DFT results

We ran LAK on r2SCAN geometries on β-phase Ga2O3 (C2/m) at a doping level of 1.6×10²¹ cm⁻³ (Br substituting for 2.78% of the O atoms) (periodic array of neutral dopants, site beside 3 Ga (1 of them tetrahedral), at the undoped r2SCAN lattice, no spin-orbit coupling) (remark: the same calculation in HSE06 missed its lab check; forms that distort the whole host were lower) and found that its optical effective mass along a of the undoped host in the rigid-band approximation at the same electron concentration is 0.498 m₀, its optical effective mass along b of the undoped host in the rigid-band approximation at the same electron concentration is 0.478 m₀ and its rigid-band electron optical mass normal to the (001) plane of the dopant-free host at the same carrier concentration is 0.475 m₀.
We ran LAK on r2SCAN geometries on β-Ga2O3 (C2/m) containing Ta_Ga defects at 9.5×10²⁰ cm⁻³ (2.5% of all Ga sites) (charge-neutral periodic doping, site bonded to 6 oxygen atoms, cell fixed to the undoped r2SCAN lattice, no spin-orbit interaction) (remark: the same calculation in HSE06 missed its lab check) and found that its optical effective mass along a of the undoped host in the rigid-band approximation at the same electron concentration is 0.436 m₀, its optical effective mass along b of the undoped host in the rigid-band approximation at the same electron concentration is 0.425 m₀ and its rigid-band electron optical mass normal to the (001) plane of the dopant-free host at the same carrier concentration is 0.419 m₀.
We ran DFT (r2SCAN) on β-phase Ga2O3 (C2/m) at a doping level of 1.6×10²¹ cm⁻³ (Nb substituting for 4.17% of the Ga atoms) (ordered array of neutral impurities, 6 nearest-neighbor O, pure host's r2SCAN lattice, local symmetry C_s, spin-orbit coupling neglected) (remark: the same calculation in HSE06 missed its lab check; dopant states pin the Fermi level, so the carrier count is an estimate) and found that its optical effective mass along a of the undoped host in the rigid-band approximation at the same electron concentration is 0.387 m₀, its optical effective mass along b of the undoped host in the rigid-band approximation at the same electron concentration is 0.381 m₀ and its rigid-band electron optical mass normal to the (001) plane of the dopant-free host at the same carrier concentration is 0.371 m₀.
We ran TASK on r2SCAN geometries on β-Ga2O3 (C2/m) containing H_O defects at 6.3×10²⁰ cm⁻³ (1.11% of all O sites) (periodic supercell, dopant charge state q = 0, site next to 3 Ga (1 on tetrahedral sites), undoped r2SCAN cell parameters, site point group m, SOC not included) (remark: the same calculation in HSE06 missed its lab check; another form is close in energy, and other methods may prefer it) and found that its optical effective mass along a of the undoped host in the rigid-band approximation at the same electron concentration is 0.421 m₀, its optical effective mass along b of the undoped host in the rigid-band approximation at the same electron concentration is 0.403 m₀ and its rigid-band electron optical mass normal to the (001) plane of the dopant-free host at the same carrier concentration is 0.396 m₀.
We ran HSE06 on r2SCAN geometries on β-phase Ga2O3 (C2/m) at a doping level of 1.6×10²¹ cm⁻³ (Cl substituting for 2.78% of the O atoms) (periodic supercell, dopant charge state q = 0, site next to 3 Ga (1 on tetrahedral sites), undoped r2SCAN cell parameters, site point group m, SOC not included) (remark: this method missed its lab check) and found that its optical effective mass along a of the undoped host in the rigid-band approximation at the same electron concentration is 0.482 m₀, its optical effective mass along b of the undoped host in the rigid-band approximation at the same electron concentration is 0.460 m₀ and its rigid-band electron optical mass normal to the (001) plane of the dopant-free host at the same carrier concentration is 0.457 m₀.
We ran LAK on r2SCAN geometries on β-phase Ga2O3 (C2/m) at a doping level of 3.2×10²¹ cm⁻³ (Ge substituting for 8.33% of the Ga atoms) (ordered array of neutral impurities, 4 nearest-neighbor O, pure host's r2SCAN lattice, local symmetry C_s, spin-orbit coupling neglected) (remark: the same calculation in HSE06 missed its lab check; another form is close in energy, and other methods may prefer it) and found that its optical effective mass along a of the undoped host in the rigid-band approximation at the same electron concentration is 0.614 m₀, its optical effective mass along b of the undoped host in the rigid-band approximation at the same electron concentration is 0.578 m₀ and its rigid-band electron optical mass normal to the (001) plane of the dopant-free host at the same carrier concentration is 0.570 m₀.
When β-Ga2O3 (C2/m) with F on 1.67% of the O sites (9.5×10²⁰ cm⁻³) (periodic array of neutral dopants, site beside 3 Ga (1 of them tetrahedral), at the undoped r2SCAN lattice, site symmetry m, no spin-orbit coupling) is calculated with LAK on r2SCAN geometries (remark: the same calculation in HSE06 missed its lab check; another form is close in energy, and other methods may prefer it), the optical effective mass along a of the undoped host in the rigid-band approximation at the same electron concentration is 0.436 m₀, the optical effective mass along b of the undoped host in the rigid-band approximation at the same electron concentration is 0.425 m₀ and the rigid-band electron optical mass normal to the (001) plane of the dopant-free host at the same carrier concentration is 0.419 m₀.